DFT results

Mn at the interface of a Σ13 (510)[001] symmetric tilt bicrystal of fcc Cu (substituting for Cu, 3.07 solute atoms per nm²) was studied in DFT (LDA), where its Mn solute magnetic moment equals 3.81 μ_B.